Computed values

| Formula | Space group | System | Method | Result |
|---|---|---|---|---|
| Y2Co5As2 | P4/mmm | on the lattice of Y2Co5P2 | HSE | net moment 0.58 μB per atom |
| CdPbTe2 | P4/mmm | - | optB88-vdW | volume 32.0 Å³ per atom |